First-principles data

alpha-quartz-type BeF2 by LDA (remark: doubtful: it includes the strain energy of another functional's geometry) -> formation energy per atom -3.48 eV/atom; vs measured: formation enthalpy -1026.8 kJ/mol (quartz type, 298 K)
Bi2Sb4Se2Te7 (Cm), sheet, 1 layer by SevenNet-0+D3(BJ) (machine-learned potential) -> formation energy per atom -0.14 eV/atom